We ran DFT-r2SCAN on the (40-1) facet of iron niobium oxide (FeNbO4) (C2/m) and found that its surface energy is 0.76 J/m². We ran DFT-r2SCAN on NiRhGe2 (Pmc21) and found that its formation energy is -0.41 eV per atom. We ran r²SCAN+rVV10 on zirconium indium silicide (Zr5In3Si) (P63/mcm) and found that its bulk modulus is 108 GPa. When lithium ruthenium tantalum oxide (Li32RuTa31O64) (Amm2) is calculated with DFT-r2SCAN (remark: the magnetic order is undecided), the magnetic moment is 0.02 μB per atom. We ran derived from HSE06, and from the study of doping limits (r²SCAN+rVV10, against HSE06's band edges) on lithium copper indium selenide (LiCuIn2Se4) (I-4) and found that its span between the two doping limits is 1.17 eV. When double perovskite Ca2AlTaO6 is calculated with DFT-HSE06, the calculated band gap is 5.88 eV. We ran DFT-r2SCAN on the (001) Ge15TaTe8Se8 surface (P1) (remark: may be polar) and found that its surface energy is 0.21 J/m². When the (101) Cd2SnSiP4 surface (I-4) is calculated with DFT-r2SCAN, the surface energy is 0.83 J/m².